Computed values

An In atom (bonded to 6 O at 2.09 to 2.39 Å) in InGaZnO4 in a low-density amorphous state at 4.75 g/cm³ (defect-free, quenched sample 7) was studied in DFT-r2SCAN (remark: such values missed their lab check, which had only other elements; a learned potential made the glass), where its quadrupole coupling C_Q of ¹¹⁵In equals -223 MHz and its field-gradient asymmetry η equals 0.83.